{"formula": "non-crystalline HfO2 carrying 6.7 OH per nm² of surface", "case": "Al atom (bonded to H and 2 C, and to O of the surface) of intact adsorbed AlHMe2, adsorption density 0.84 nm⁻²", "xc": "HSE06 ΔSCF on r²SCAN+rVV10 geometries", "remark": "not checked against measurements; one small patch, and a learned potential made the glass", "core-level Al 2p3/2 binding-energy shift (relative to Al bonded to H and 2 C in gaseous AlHMe2) [eV]": -2.79}
{"formula": "bare AlN(10-10)", "case": "Al atom (in C4H10AlO; bonded to O and C, and to 2 N of the surface) of reacted AlMe2(OiPr) (split into C4H10AlO (on Al and N) and CH3 (on Al)), coverage 0.59 per nm²", "xc": "HSE06 ΔSCF on r²SCAN+rVV10 geometries", "remark": "not checked against measurements; other products may be lower", "core-level Al 2p3/2 binding-energy shift (relative to Al bonded to O and 2 C in gaseous AlMe2(OiPr)) [eV]": -0.55}
{"formula": "(0001)-oriented α-Al2O3 with its surface hydroxylated to 15.3 bridging OH per nm²", "case": "Al atom (in C2H5Al; bonded to 2 C, and to 2 O of the surface) of the adsorbed product of the step O-AlMe2* + O → O-AlMe(CH2)* + OH (earlier: AlMe3 monomer binds at O-H and loses Me as CH4), adsorption density 0.73 nm⁻²", "xc": "HSE06 ΔSCF on r²SCAN+rVV10 geometries", "remark": "not checked against measurements; the product may have lower forms", "core-level Al 2p3/2 binding-energy shift (relative to Al bonded to 3 C in gaseous AlMe3) [eV]": -2.10}